First-principles data

Al replacing W at the (103)[010] STGB in C11b WSi2, areal solute density 1/1.00 nm⁻² | r2SCAN (remark: not checked against measurements) | E(solute at its most stable site on either fracture surface) − E(solute substituted in bulk WSi2): -3.48 eV